r2SCAN meta-GGA predicts that Mg$_2$NiCu [Fm$\bar{3}$m] has an imaginary part of the interband dielectric function at 3 eV of 8.0 and an imaginary part of the interband dielectric function at 5 eV of 4.3.
r2SCAN meta-GGA predicts that CaAlGe [Pnma] has an imaginary part of the interband dielectric function at 0.5 eV of 27, an imaginary part of the interband dielectric function at 0.75 eV of 26, an imaginary part of the interband dielectric function at 1 eV of 25, an imaginary part of the interband dielectric function at 1.25 eV of 20, an imaginary part of the interband dielectric function at 1.5 eV of 17 and an imaginary part of the interband dielectric function at 2 eV of 16.